r²SCAN+rVV10 gives the 180° domain wall on (10-10) in wurtzite GaN (the zigzag inversion boundary IDB*, at -4% biaxial strain across the polar axis) (remark: this method missed its lab check) a wall-normal expansion of 4 pm. r²SCAN-D4//ωB97X-D3(BJ) (ωB97X-V for some structures) gives the gas-phase reaction MoOF4 + Si(OH)3(Si(OH)3) → MoO(Si(OH)3)F3 + SiF(OH)3 (second reactant: a molecular model of an oxygen vacancy, which is an Si-Si bond; surface modeled: silica) (remark: not checked against measurements; another of the model's groups binds in the highest saddle, which may lie too low) an activation enthalpy ΔH‡ at 298 K for the singlet pathway from isolated reactants of 51.2 kJ/mol. rev-vdW-DF2 predicts that O adsorbed atomically on IrSi(011) with Si termination (axes b < a < c) has a total net Bader charge summed over the adsorbate atoms of -1.27 e, a Δφ on adsorption at 1.57 nm² per adsorbate of 0.24 eV and a harmonic ν_max of the adsorbate of 739 1/cm. DFT-r2SCAN predicts that a Ga atom (bonded to 4 O; 2.29 Å from the defect) at an O vacancy (charge +2; the missing O was bonded to 2 In and 1 Ga; nearest metals In at 2.2 Å, Ga at 2.3 Å, Zn at 2.8 Å and In at 3.3 Å) in a-InGaZnO4 at a low density of 4.75 g/cm³ (remark: not checked against measurements; a learned potential made the glass; includes a lasting rearrangement of the glass; without the cell's charged background, about 0.2 eV higher per unit of positive charge; with the core hole its sign may differ) has an initial-state Ga 1s core-level shift (CLS) from the mean Ga binding energy in the defect-free film of -0.02 eV and a Ga 1s binding energy shift in the initial-state approximation, relative to the same atom without the defect of 0.22 eV. DFT-r2SCAN gives the Si-vacancy pair (Si_Ga–V_As) in cubic gallium arsenide (total spin moment of 1 μB in the +1 charge state and 0 μB in the 0 charge state) (remark: one charge is never the lowest (negative U); this method missed its lab check) a (+1/0) defect level above the top of the valence band of 0.13 eV and a (+1/0) defect level below the bottom of the conduction band of 0.83 eV. RPBE//r²SCAN+rVV10 gives the reaction Sn* + 4 F* + 2 HCl(g) → Sn vacancy + SnF2Cl2(g) + 2 HF(g) at a top Sn atom (originally bonded to 5 O and 1 F) on fluorinated rutile SnO2(110), with 9.3 F per nm² (1.29 nm² cell) (remark: r2SCAN+rVV10 missed its lab check on which materials etch; sensitive to the slab's thickness) an energy change of the overall reaction per etched atom of 1.93 eV. PBEsol ΔSCF on r²SCAN+rVV10 geometries predicts that a Cl atom (bonded to Hf, and to Si of the surface) of intact adsorbed HfCl4 on clean NiSi(010) (Pnma setting, b the shortest axis) (surface coverage 0.89 nm⁻²) (remark: not checked against measurements; the thin slab distorts; the surface is metastable, as it has a lower form) has a Cl 2p3/2 BE shift (after adding the work function of the surface without adsorbates, reference: Cl attached to Hf in HfCl4 vapor) of -1.95 eV. r²SCAN+rVV10 with PBEsol's Born charges and ε∞ predicts that a perovskite cell of 8 SrTiO3 units with 3 of its strontium atoms replaced by barium (one quasi-random cell, stress-free, space group Cm, pseudocubic axes a ≤ b ≤ c, single domain at 0 K and fixed strain) (remark: this method missed its lab check; functionals disagree over twofold along one direction; the cell is polar, so this may be a frozen ferroelectric's response; omits the quantum motion that keeps real SrTiO3 non-polar) has a minimum eigenvalue of the total (electronic + ionic) dielectric tensor of 79.5, an intermediate principal static relative permittivity of 174 and a maximum static dielectric eigenvalue ε_max of 174. r²SCAN-D4//ωB97X-D3(BJ) predicts that the gas-phase ion-pair formation e⁻ + Ga(tBu) → Ga⁺ + tBu⁻ + e⁻ (remark: not checked against measurements) has a thermochemical threshold at 0 K of 8.31 eV. transition-state theory on rev-vdW-DF2//r²SCAN+rVV10 predicts that the reaction N-H* + SiMe3Cl → N-SiMe2Cl* + CH4 (first ligand exchange) on NH2/NH-terminated β-Si3N4(0001) (6.0 NH2 nm⁻², 6.0 NH nm⁻²) (cell cross-section 1.50 nm² parallel to the surface) (remark: r2SCAN+rVV10 missed its lab check on barriers; a higher saddle may lie on the way) has a log10 of the rate constant in s⁻¹ from the adsorbed state at 300 °C of -7.9 and a log10 of the rate constant in s⁻¹ from the adsorbed state at 400 °C of -5.1. transition-state theory on ωB97M-V//r²SCAN+rVV10 predicts that the reaction O-[C3H9Si]* + Hf(MeCp)2Me2 → O-Hf(MeCp)2Me* + [C3H9Si]Me (Hf(MeCp)2Me2 = dimethylbis(methylcyclopentadienyl)hafnium) at a full inhibitor layer of (dimethylamino)trimethylsilane (bound by SiMe3(NMe2) + H* → SiC3H9* + C2H7N; 2.5 per nm²) on amorphous HfO2 surface with an OH density of 6.7 nm⁻² (10 Pa gas pressure, 1.19 nm² cell) (remark: not checked against measurements; from a constrained structure, not a true saddle; one patch of a glass that a learned potential made; the final products' energy is unknown; with estimated vibrations) has a base-10 logarithm of the per-site net rate in s⁻¹ at 150 °C, assuming no competing reactions of -36.9, a base-10 logarithm of the per-site net rate in s⁻¹ at 250 °C, assuming no competing reactions of -30.5 and a base-10 logarithm of the per-site net rate in s⁻¹ at 350 °C, assuming no competing reactions of -26.1. LAK + Boltzmann transport with a constant mean free path predicts that Ag1 Lu1 Sn1 (space group P-62m, #189) (r2SCAN-relaxed structure) (remark: the same calculation in r2SCAN missed its lab check; so anisotropic that a polycrystal's value can lie far from the mean) has an ordinary low-field Hall coefficient RH for B ∥ a at 295 K (negative for electrons) of -25.3 ×10⁻¹⁰ m³/C, a normal Hall coefficient at 295 K in a weak magnetic field parallel to c (negative for n-type conduction) of 51.1 ×10⁻¹⁰ m³/C and an orientationally averaged weak-field ordinary Hall coefficient at 295 K of 0.143 ×10⁻¹⁰ m³/C. r²SCAN on r²SCAN+rVV10 geometries gives one CH4 molecule in amorphous SiBCN with 8% H (modelled as Si28B24N54C8H10) (at one cell's bottleneck, in a ring of 8 Si, 3 B and 11 N atoms, centred 1.61 Å from the nearest atom of the undisturbed glass, closest contact H to H 1.89 Å) (remark: not checked against measurements; the glass is a bond-switching model; for the intact gas, which may also react with the glass) a permeation barrier (highest point on the lowest-barrier path through the glass, relative to the free gas) of 2.26 eV. a collision-limit estimate on ωB97M-V//PBE0-D3(BJ) with Lindemann falloff gives the gas-phase reaction HfCpCl3 → HfCpCl2 + Cl (remark: not checked against measurements) a log10 of the upper-bound first-order rate constant (s⁻¹) at 300 °C under 100 Pa of N2 of -26.6. ωB97X-D3(BJ) predicts that gaseous Al(cyclo[NSiH2NHSiH2])(CH3)2 has a molecular dipole moment of 0.12 D. DFT-HSE06 predicts that a Sr dopant on an In site (Sr_In) in cubic indium phosphide (space group F-43m, #216) (remark: a charge may not be stable; not checked against measurements) has a luminescence band width at 300 K for capture of an electron by the defect with charge 0 of 0.33 eV. scalar-relativistic CCSD(T) predicts that a free pair of neutral barium and lanthanum atoms (lowest state found, E(AB) − E(A) − E(B)) (remark: not checked against measurements) has an interaction potential at an internuclear distance of 1.5 Å of 65.65 eV, an interaction potential at an internuclear distance of 1.6 Å of 46.23 eV, an interaction potential at an internuclear distance of 1.8 Å of 22.81 eV, an interaction potential at an internuclear distance of 2 Å of 10.90 eV, an interaction potential at an internuclear distance of 2.2 Å of 4.933 eV and an interaction potential at an internuclear distance of 2.4 Å of 1.946 eV. r²SCAN+rVV10 predicts that GaMe3 adsorbed on Si(100)-(2×1), with one F on each dimer atom (non-dissociative adsorption, θ = 0.85 nm⁻²) (remark: not checked against measurements; at best metastable, as a reacted form is lower in r2SCAN+rVV10) has an energy of adsorption, negative when adsorption is favorable of -0.48 eV. RPBE//rev-vdW-DF2 predicts that Me-amd adsorbed on Rh(111) (Me-amd: N,N'-dimethylacetamidinate) (remark: the same calculation in rev-vdW-DF2 missed its lab check) has a ΔE_form with CH4, NH3 and H2 gases as the energy reference of 5.14 eV. LC-ωPBE-D3(BJ)/SMD//B3LYP-D4 with no outer waters gives the aqueous conversion of [Ga(C2H8N2)2(H2O)2]³⁺ (octahedral, singlet, ligand bound by 4 amine N) to [Ga(C2H8N2)(C2H9N2)(OH)(H2O)2]³⁺ (octahedral, singlet, ligand bound by 3 amine N, protonated at amine N) (balanced by liquid water; ligand, in any protonation state: ethylenediamine) (remark: not checked against measurements) a standard ΔG at 25 °C of 23.0 kJ/mol. DFT-r2SCAN predicts that F on O's site in amorphous Ga-Zn oxide (Ga:Zn = 1:5) (at an O site originally bonded to Ga at 1.80 Å, Zn at 1.89 Å, Zn at 1.98 Å, Fermi level at the conduction band minimum, against ½F2 and ½O2) (remark: a learned potential made the glass; not checked against measurements; one site in one model) has an E_form, charge state +1 of -0.86 eV. DFT-r2SCAN predicts that an O atom (bonded to 4 Zn; 3.06 Å from the defect) at an O vacancy holding one H (charge +1; as H on metal; the missing O was bonded to 4 Zn; nearest metals Zn at 1.9 Å, Zn at 2.1 Å, Zn at 2.4 Å, Zn at 2.8 Å and Zn at 2.9 Å) in a-InGaZnO (In:Ga:Zn = 1:1:4) (remark: such values missed their lab check; a learned potential made the glass) has a nuclear quadrupole coupling constant C_Q of ¹⁷O of -1.13 MHz and an electric-field-gradient (EFG) asymmetry η of 0.47. PBE0-D3(BJ)//ωB97X-D3(BJ) gives gaseous AlMe2(OSiMe3) (name: dimethyl(trimethylsiloxo)aluminium) (remark: not checked against measurements; the ion is at best metastable) an AEA of 0.09 eV and a negative-ion vertical detachment energy of 0.97 eV. DFT (LDA) predicts that anatase-structured TiO2–SiO2 ordered as a (001) superlattice (alternating layers 1 and 1 cation planes thick, no external stress, I-4m2 structure, ideal anatase setting with a ≤ b) (remark: not checked against measurements) has an a of 3.568 Å, a b of 3.568 Å, a c of 9.267 Å and a V/f.u. of 29.49 Å³. DFT-r2SCAN predicts that Co migration by the vacancy mechanism in W (space group Im-3m) (on W's site, paired with a vacancy of W) (remark: this method missed its lab check on differences between solutes) has an Ea for diffusion, equilibrium cv of 5.30 eV and an activation energy for diffusion with a frozen-in vacancy concentration of 1.69 eV. r²SCAN+rVV10 predicts that polar orthorhombic (Pca21) HfO2 with N on 1.56% of the anion sites and F on 1.56% of the anion sites (zero external stress, Hf32O62NF periodic cell, one domain, index 1 for the long axis and 3 for the polar axis, pointing along P relative to fluorite) (remark: not checked against measurements) has an elastic modulus C44 of 97 GPa, an elastic modulus C55 of 98 GPa and an elastic modulus C66 of 139 GPa. DFT-PBEsol gives a perovskite cell of 8 SrTiO3 units with 4 of its strontium atoms replaced by barium (one quasi-random cell, (111) film at +2% biaxial strain, space group Cc, pseudocubic axes a ≤ b ≤ c, single domain at 0 K and fixed strain) (remark: the same calculation in r2SCAN+rVV10 missed its lab check; for one orientation of the dopants; the cell is polar, so this may be a frozen ferroelectric's response; r2SCAN+rVV10 missed a lab check of how strain shifts anatase's soft mode; omits the quantum motion that keeps real SrTiO3 non-polar) an out-of-plane induced polarization at 1 MV/cm (softer sense) of 5.11 μC cm⁻² and a stored energy density at an out-of-plane field of 1 MV/cm in the softer direction of 2.55 J/cm³. RPBE//rev-vdW-DF2 gives the reaction Rh(acac)(cod)(g) → Rh(s) + 29/4 C(s) + CO2(g) + 19/4 CH4(g) (acac: acetylacetonate, cod: 1,5-cyclooctadiene) (remark: this method missed its lab check, putting depositions too far uphill) a reaction energy without zero-point or thermal corrections of -4.36 eV, a Gibbs reaction energy at 200 °C, all gases at 1 bar each of -7.81 eV, a Gibbs reaction energy at 300 °C, all gases at 1 bar each of -8.45 eV and a Gibbs reaction energy at 400 °C, all gases at 1 bar each of -9.07 eV. r²SCAN-D4//ωB97X-D3(BJ) gives the gas-phase dissociative electron attachment e⁻ + BCl2(dmae) → BCl(dmae)⁻ (as loosely held pieces) + Cl (dmae: 2-dimethylaminoethoxo) (remark: not checked against measurements) a thermochemical threshold at 0 K of 4.46 eV. r²SCAN+rVV10 gives Zn-Ti co-doped wurtzite AlN with 8.33% Zn and 8.33% Ti on the cation sites ((0001) epitaxial film, +1% biaxial strain, alloy modeled by one Al40Zn4Ti4N48 SQS) an average volume per cation of 21.53 Å³, a lattice parameter ratio c/a of 1.563, a u_avg (wurtzite internal parameter) of 0.3869 and an average biaxial film stress σf (compressive negative) of 4.2 GPa. DFT-r2SCAN gives polar orthorhombic (Pca21) ZrO2 with Ca on 3.12% of the cation sites and compensating vacancies on 1.56% of the O sites (stress-free, one quasi-random Zr31CaO63 cell, single domain, axis 1 the long one and 3 along the polarization as counted from fluorite) (remark: not checked against measurements) an elastic modulus C44 of 81 GPa, an elastic modulus C55 of 75 GPa and an elastic modulus C66 of 109 GPa. HSE06 ΔSCF on r²SCAN+rVV10 geometries gives an N atom (in N2O; bonded to N, and to C of the surface) of reacted N2O (turned into CH3N2O (with CH3 from the slab, on Si)) on α-cristobalite SiO2(101) slab with 4.9 Si-bound CH3 per nm² of surface (surface coverage 0.61 nm⁻²) (remark: not checked against measurements; other products may be lower; less sure, as electrons probably drifted into a level that the hole pulls down) a ΔEB(N 1s) relative to N-bound N in N2O gas of -2.86 eV.